| compound | case | theory | remark | Al 2p3/2 BE shift from the substrate signal [eV] | ΔBE_initial(Al 2p3/2) vs. substrate peak [eV] | final-state contribution to the Al 2p3/2 core-level shift relative to the substrate peak [eV] |
|---|---|---|---|---|---|---|
| am-Al2O3 with a surface OH concentration of 7.2 per nm² | surface Al atom (bonded to 5 O, and to Cl of the adsorbate; 2.0 Å below the adsorbate-free surface's top heavy atom) beside intact adsorbed ZrCl4, coverage 0.90 per nm² | r2SCAN ΔSCF on r2SCAN+rVV10 geometries | its lab check passed, but had no case like this; one small patch, and a learned potential made the glass; the surface is metastable, as it has a lower form; a bond of the surface opens | 0.59 | 0.66 | -0.07 |